First-principles data

At the PBEsol level, the (11-20) surface of AlInMgO4 [R3m] (4.9 Å film) shows a CBM depth below vacuum of 3.92 eV.
According to r²SCAN+SOC, the (11-20) surface of SnZnAsSb [R3m] (6.4 Å film) (remark: doubtful) has a DOS near EF (about ±0.2 eV) of 0.196 states/eV per atom.
At the HSEsol level, AlGaAsSb [P3m1] shows a computed energy gap of 0.00 eV.
At the PBEsol level, the (010) surface of TiSi [Cmmm] (10.3 Å film) shows a work function φ of 3.73 eV.